DFT results

| Compound | System | Theory | Remark | QCC C_Q for Zn-67 [MHz] |
|---|---|---|---|---|
| InGaZnO₄ quenched into the amorphous state at 3 K ps⁻¹ | Zn atom (bonded to 4 O; 2.66 Å from the defect) at an O vacancy holding one H (charge +1; as H on metal; the missing O was bonded to 3 In and 1 Zn; nearest metals In at 2.1 Å, In at 2.1 Å, In at 2.5 Å, Zn at 2.7 Å and Ga at 3.1 Å) | LAK on r2SCAN geometries | such values missed their lab check; a learned potential made the glass | 22.1 |